1. In<sub>2</sub>Rh<sub>2</sub>O<sub>7</sub> (Fd-3m): r2SCAN bare plasma frequency ω<sub>pl</sub> 1.41 eV, √⟨v_F²⟩ 1.51 ×10⁵ m/s, bulk resistivity × electron mean free path 40.8 ×10⁻¹⁶ Ω m², transport spin polarisation -100 %